{"formula": "titanium monosulfide (TiS)", "sg": "P63/mmc, no. 194", "case": "(10-10) slab, 13.8 Å thick", "xc": "DFT (r2SCAN)", "surface energy σ [J/m^2]": 1.18}
{"formula": "yttrium hafnate (Y2Hf2O7)", "sg": "C2/m, no. 12", "case": "(010) slab, 9.4 Å thick", "xc": "DFT (r2SCAN)", "surface energy σ [J/m^2]": 1.38}
{"formula": "(11-20) CuPt-ordered In0.5Ga0.5Sb surface", "case": "6.7 Å thick", "xc": "PET-OMat-S+D3(BJ) (machine-learned potential)", "surface energy σ [J/m^2]": 0.58}
{"formula": "Ti2BC", "sg": "P21/m", "case": "(010) surface, 9.1 Å film", "xc": "DFT-PBEsol", "surface energy σ [J/m^2]": 3.69}
{"formula": "(10-10) hexagonal iron telluride surface", "case": "14.3 Å thick", "xc": "DFT (LDA)", "remark": "doubtful: it includes the strain energy of another functional's geometry", "surface energy σ [J/m^2]": 0.99}
{"formula": "(100) NaCuSe surface", "sg": "P4/nmm, no. 129", "case": "10.1 Å thick", "xc": "MACE-MPA-0 (machine-learned potential)", "surface energy σ [J/m^2]": 0.38}
{"formula": "ZrVNi4", "sg": "C2/m", "case": "(100) surface, 7.8 Å film", "xc": "PET-OMat-S (machine-learned potential)", "surface energy σ [J/m^2]": 2.04}
{"formula": "TiCoCuAl", "sg": "P4mm", "case": "(110) surface, 4.0 Å film", "xc": "DFT-PBEsol", "surface energy σ [J/m^2]": 1.83}
{"formula": "(0001) rh-indium oxide surface", "case": "7.4 Å thick", "xc": "DFT-PBEsol", "surface energy σ [J/m^2]": 1.17}
{"formula": "(101) CaCdF4 surface", "sg": "P4/mmm, no. 123", "case": "6.4 Å thick", "xc": "DFT-PBE", "surface energy σ [J/m^2]": 0.34}
{"formula": "(110) Ti2HfCN2 surface", "sg": "I4/mmm, no. 139", "case": "6.6 Å thick", "xc": "DFT-PBE", "remark": "doubtful: it includes the strain energy of another functional's geometry", "surface energy σ [J/m^2]": 1.27}
{"formula": "(010) ordered PtGe0.5Si0.5 surface", "sg": "Pmc21, no. 26", "case": "6.0 Å thick", "xc": "DFT-PBEsol", "surface energy σ [J/m^2]": 1.92}
{"formula": "(110) MgCuSn surface", "sg": "F-43m, no. 216", "case": "8.7 Å thick", "xc": "PET-MAD-S 1.6 (machine-learned potential)", "surface energy σ [J/m^2]": 1.06}
{"formula": "(11-20) hexagonal PtPb surface", "case": "4.3 Å thick", "xc": "DFT-PBEsol", "surface energy σ [J/m^2]": 0.69}
{"formula": "gallium antimonide (GaSb)", "sg": "I-4m2, no. 119", "case": "(100) slab, 8.3 Å thick", "xc": "RPBE+D3", "remark": "doubtful: it includes the strain energy of another functional's geometry", "surface energy σ [J/m^2]": 0.62}
{"formula": "(101) Ni2TlS2 surface", "sg": "I4/mmm, no. 139", "case": "3.6 Å thick", "xc": "PET-MAD-S 1.6 (machine-learned potential)", "surface energy σ [J/m^2]": 0.40}
{"formula": "(010) AuCu3Sn4 surface", "sg": "C2/m, no. 12", "case": "4.2 Å thick", "xc": "DFT (r2SCAN)", "remark": "doubtful: it includes the strain energy of another functional's geometry", "surface energy σ [J/m^2]": 0.78}
{"formula": "(10-10) SrCa2F6 surface", "sg": "P-3m1, no. 164", "case": "6.8 Å thick", "xc": "PW91", "remark": "doubtful: it includes the strain energy of another functional's geometry", "surface energy σ [J/m^2]": 0.79}
{"formula": "(001) CoPdGe2 surface", "sg": "P21, no. 4", "case": "4.9 Å thick", "xc": "MACE-MPA-0 (machine-learned potential)", "surface energy σ [J/m^2]": 0.82}
{"formula": "yttrium orthoaluminate (YAlO3)", "sg": "R-3c, no. 167", "case": "(11-20) slab, 10.6 Å thick", "xc": "PET-OMat-S (machine-learned potential)", "surface energy σ [J/m^2]": 1.21}
{"formula": "HgTiN2", "sg": "P3m1", "case": "(11-20) surface, 3.4 Å film", "xc": "SevenNet-0 (machine-learned potential)", "surface energy σ [J/m^2]": 0.60}
{"formula": "(11-20) ordered GaAs0.5Sb0.5 surface", "sg": "P3m1, no. 156", "case": "8.4 Å thick", "xc": "vdW-DF2", "remark": "doubtful: it includes the strain energy of another functional's geometry", "surface energy σ [J/m^2]": 0.33}
{"formula": "(100) Li4Mg surface", "sg": "C2/m, no. 12", "case": "13.7 Å thick", "xc": "SevenNet-0 (machine-learned potential)", "surface energy σ [J/m^2]": 0.36}
{"formula": "(010) ordered Cd0.6Zn0.4S surface", "sg": "Cm, no. 8", "case": "4.0 Å thick", "xc": "PET-OMAD-S (machine-learned potential)", "surface energy σ [J/m^2]": 0.36}